Calculated properties

1. CoNiCuPd [Pmm2]: EAM (force field) modulus of rigidity (Hill average) 47.39 GPa, Young's modulus E in the Hill approximation 128.1 GPa, maximum zone-centre phonon frequency ω_max of the modelled cell 276.8 cm^-1, energy of mixing ΔE_mix (reference states: CoNiCu₂ and CoNiPd₂, both in space group Pmm2) 0.501 meV/atom, polycrystalline Poisson's ratio ν (Hill average) 0.352, longitudinal sound speed in the polycrystalline material 4.633 km s⁻¹
2. PtNiGeSi [Pm], neutral Ge vacancy defect (VGe) (8-fold site), supercell size: 32 atoms: GGA-PBE D(E) averaged from about 0.4 eV below to about 0.4 eV above EF 0.318 states/eV per atom
3. rhodium(III) sulfide [R3̄c], (0001) face, 5.3 Å thick film: GGA-PBEsol (remark: doubtful: it includes the strain energy of another functional's geometry) E_surf 1.16 J m-2
4. titanium nickel tin [I4̄m2], Nb atom occupying a Ti lattice site (NbTi), doped with 12.5% niobium and biaxially strained by +0.75% in the (001) plane: optB86b-vdW calculated width of the largest electronic gap close to EF 0.450 eV, calculated gap between the highest occupied and lowest unoccupied levels 0.000 eV
5. Zr₂S₂SeTe, neutral antisite Te on the Se sublattice (TeSe) in a sheet, pure-element reservoirs, 36-atom supercell: BLYP (remark: doubtful: it includes the strain energy of another functional's geometry) defect formation enthalpy ΔHf 0.90 eV
6. NaLiH4N2 [Fdd2]: PET-OMAD-S (machine-learned potential) mean atomic volume 9.1 A^3/atom
7. In₄As₂PSb [I4̄]: GGA-PBEsol (remark: doubtful) Debye temperature from elastic constants 227.4 K
8. FeMoSi₂, (001)-oriented film, ~9 Å thick, indexed on the ordered crystal's axes, outermost Mo replaced by Ta: GGA-PBE E_vac − EF 3.53 eV